Computed values

(111) face of bare platinum, ordered monolayer of the thiol C12H10S (R-SH → RS* + ½ H2, R = biphenyl-4-yl)
functional: rev-vdW-DF2
remark: this kind of calculation missed its lab check
packing density with the lowest energy per molecule among 3.75, 4.28 and 5: 3.75 molecules/nm²

clean NiSi(010) (Pnma setting, b the shortest axis), Ni atom (bonded to 8 C) of intact adsorbed NiCp2, at a coverage of 0.89/nm²
functional: r2SCAN ΔSCF on r2SCAN+rVV10 geometries
remark: its lab check passed, but had no case like this; the thin slab distorts; the surface is metastable, as it has a lower form; partly dissociated, with a bond stretched by over 18%; less sure for a transition metal in a compound
initial-state term of ΔE_B(Ni 2p3/2) relative to the substrate line: -0.98 eV

Cl on O's site in amorphous In-Ga-Zn oxide (In:Ga:Zn = 4:2:3), at an O site originally bonded to In at 2.07 Å, In at 2.10 Å, In at 2.17 Å
functional: DD-PBE0
remark: a learned potential made the glass; not checked against measurements; one site in one model
ΔE for filling V_O with ½Cl2 (q = 0 → +1, E_F = E_CBM, negative if favorable): -1.37 eV
ΔE for filling V_O with ½Cl2 (q = +2 → +1, E_F = E_CBM, negative if favorable): -1.91 eV

tetragonal ordered Ge0.25Si0.75 [P-4m2], N_Ge, chemically ordered alloy
functional: r2SCAN
no. of unpaired e⁻ (charge +1): 0.0
no. of unpaired e⁻ (charge 0): 1
no. of unpaired e⁻ (charge -1): 0.0
N local moment for q = 0 (PAW sphere): 0.04 μ_B

gas-phase reaction Al(MeCp)Cl2 → AlHCl2 + cyclo[C(CH2)CHCHCHCH]
functional: ωB97M(2)//PBE0-D3(BJ)
remark: not checked against measurements
reaction enthalpy at 298 K: 204.5 kJ/mol

trisilylamine adsorbed on bare Si(100), with buckled dimers (p(2×2)), coverage 0.85 per nm², reacted: split into Si3NH8 (on Si) and H (on Si), 1 Si-H bond opened
functional: RPBE-D3//r2SCAN+rVV10
remark: the same calculation in r2SCAN+rVV10 missed its lab check; other products may be lower
reactive adsorption energy from the gas (negative if exothermic): -2.32 eV

monoclinic HfO2, Mg_Hf, charge -2, atom: Hf with 7 O at 2.00 to 2.30 Å, 3.2 Å from the defect
functional: PBEsol ΔSCF on r2SCAN geometries
remark: such values missed their lab check, which had only other elements; the frozen core may make Hf's shifts 10 to 20% too large
Hf 4f BE shift vs. pristine crystal: -0.56 eV

SiFCH3/C54-TiSi2(111) (Si-terminated)
functional: rev-vdW-DF2
remark: this method missed its lab check
reaction energy of formation from gaseous CH4, SiH4, HF and H2: -1.41 eV

InGaZnO4 in a low-density amorphous state at 4.75 g/cm³, In atom (with a share of the trapped electrons; neighbours O at 2.16, 2.34 and 2.46 Å; nearest metal Zn at 2.99 Å; 2.49 Å from the defect) at interstitial H (charge -1; as a hydroxyl; nearest metals Ga at 2.4 Å, In at 2.5 Å, In at 2.6 Å, In at 2.8 Å and Ga at 3.0 Å)
functional: r2SCAN
remark: such values missed their lab check, which had only other elements; a learned potential made the glass; it may ionize in a larger cell; metals trap two of the electrons, and in HSE06 such forms are almost never as stable as charge +1
¹¹⁵In C_Q: -329 MHz
electric-field-gradient (EFG) asymmetry η: 0.35

single Cu adatom on suspended graphene containing a divacancy with its 4 edge atoms alternately replaced by N and O
functional: rev-vdW-DF2 on r2SCAN+rVV10 geometries
remark: not checked against measurements; leaving the opening costs more
ΔE‡ for passage through the sheet, relative to the landing site: 0.04 eV

reaction MoO(acac)2(OH)* + H* → MoO(acac)2* + H2O* on Mo(110), acac: acetylacetonate
functional: rev-vdW-DF2
remark: this method puts whole depositions too far uphill
surface reaction energy ΔE, each adsorbate in its own cell: 0.73 eV

the reaction AlH(iPr-amd)* → AlH* + iPr-amd* on Al/Ni-terminated NiAl(110), iPr-amd: N,N'-diisopropylacetamidinate
functional: r2SCAN+rVV10//rev-vdW-DF2
remark: this method puts whole depositions too far uphill
surface reaction energy ΔE, each adsorbate in its own cell: 1.04 eV

a free-standing (001) film of 8 cation layers cut from polar orthorhombic (Pca21) ZrO2, polar axis c, with 1 × (F⁻ added on the positive face and O replaced by F on the negative face) per 27 Å² cell
functional: LDA on r2SCAN+rVV10 geometries
remark: not checked against measurements
surface energy γ (mean of both faces, relative to the crystal and free HF and H2O at 0 K): 1.11 J m-2
energy above the monoclinic bulk (space group P21/c), with HF and H2O referenced to the free molecules at 0 K: 270.4 meV per cation
ΔE_bulk of the parent phase relative to the m-phase (P21/c): 40.1 meV per cation
ΔE_vac (P+ surface minus P− surface): -0.91 eV

phosphorus at the Σ3 (111)[1-10] symmetric tilt grain boundary in fcc rhodium, one impurity atom per 0.75 nm²
functional: PBEsol
remark: the same calculation in r2SCAN missed its lab check
E_seg at the most favorable segregation site, relative to a substitutional site in bulk Rh (negative if bound): -0.09 eV

AP-stacked MoS2/WS2 vdW heterobilayer (bottom → top, AbA BaB), sites labeled bottom to top, uppercase for anions, layers strained to the same lattice parameter, carriers induced equally by top and bottom gates, Fermi-Dirac occupations at 300 K, frozen geometry
functional: r2SCAN+rVV10
remark: not checked against measurements
fraction of carriers in layer 1 from the bottom at a hole density of 3×10¹³ cm⁻²: 0.42
fraction of carriers in layer 2 from the bottom at a hole density of 3×10¹³ cm⁻²: 0.58
fraction of carriers in layer 1 from the bottom at a hole density of 1×10¹³ cm⁻²: 0.40
fraction of carriers in layer 2 from the bottom at a hole density of 1×10¹³ cm⁻²: 0.60
fraction of carriers in layer 1 from the bottom at a hole density of 0.3×10¹³ cm⁻²: 0.40
fraction of carriers in layer 2 from the bottom at a hole density of 0.3×10¹³ cm⁻²: 0.60

solid W(C6H6)2, molecular crystal, space group Pa-3, 4 formula units per primitive cell, hypothetical packing copied from the Cr analogue
functional: rev-vdW-DF2
remark: this method missed its lab check on differences between like compounds; melting and decomposition are ignored; this method overstates metal-organics' vapor pressures, on average over tenfold; the crystal wasn't fully relaxed; this functional's sublimation energies depend on the pseudopotentials
log10 vapour pressure (Pa) at 25 °C: -2.7
log10 vapour pressure (Pa) at 100 °C: 0.7
log10 vapour pressure (Pa) at 150 °C: 2.2
log10 vapour pressure (Pa) at 200 °C: 3.5
sublimation temperature at 1 Torr vapor pressure: 419 K